Formula	Symmetry	System	Method	Real part of the complex refractive index at 589 nm with excitonic effects
MgTe	Fm-3m, no. 225	at p = 2 GPa	G0W0+BSE	3.100